According to r2SCAN+rVV10, Zr$_{2}$InN (No. 166) has a volume of 17 Å³ per atom.